| crystal | symmetry | system | functional | remark | result |
|---|---|---|---|---|---|
| rhombohedral BaPdAg$_2$In$_4$(10$\bar{1}$0) slab | R$\bar{3}$m | 4.0 Å thick | DFT-HSE06 | doubtful: it includes the strain energy of another functional's geometry | surface energy 0.7 J/m2 |
| tetragonal Rh$_4$Co$_5$(100) slab | I4/mmm | 7.7 Å thick | HISS | - | computed band gap 0.0 eV |
| Mn$_2$Fe$_3$Al$_4$ | - | (10$\bar{1}$0)-cut slab, with a thickness of about 14 Å, orientation given in the ordered crystal's own axes | optB88-vdW | - | density of states within about 0.2 eV of the Fermi level 0.827 states/eV per atom; spin polarisation near the Fermi level -19.79 %; largest spin moment on one atom 3.398 μB |
| orthorhombic Ni$_2$AuZn(100) slab | Pmmn | 10.6 Å thick | GAM | - | work function 4.7 eV |
| orthorhombic La$_4$AsPTe$_2$ | Pmm2 | - | DFT-r2SCAN | - | mean distance from P to its 6 nearest neighbours 3.037 Å |
| monoclinic ZrTiSe$_2$Te$_2$ | P2/m | - | r2SCAN+SOC | doubtful: it includes the strain energy of another functional's geometry | formation energy -1.2 eV/atom |
| tetragonal Ir$_2$CuZn(110) slab | P4mm | 7.7 Å thick | DFT-PBEsol | - | work function 5.1 eV |
| BaSrMgHgN | Pmmm | - | DFT (LDA) | - | density of states within about 0.4 eV of the Fermi level 0.605 states/eV per atom |
| LaRuSbO6 | P312 | (11-20) surface, 5.3 Å film | DFT-r2SCAN | - | ionization energy 6.0 eV |
| cubic Mo$_6$PtGa | Pm$\bar{3}$ | V$_\text{Pt}^{0}$, simulation box of 32 atoms | r2SCAN-L | - | density of states within about 0.4 eV of the Fermi level 0.783 states/eV per atom |
| hexagonal YZrB$_4$(11$\bar{2}$0) slab | P6/mmm | 6.4 Å thick | HSEsol | doubtful: it includes the strain energy of another functional's geometry | surface energy 3.3 J/m2 |
| tetragonal Sr$_2$ScSbO$_6$ | I4/m | Sb$_\text{Sr}^{0}$, simulation box of 30 atoms | LC-ωPBE | - | computed gap between filled and empty levels 6.469 eV; net spin moment of the cell 1 μB; largest spin moment on one atom 0.247 μB |